Compound	Functional	Remark	Formation enthalpy [eV/atom]
post-perovskite calcium iridate	OFR2	doubtful: it includes the strain energy of another functional's geometry	-1.80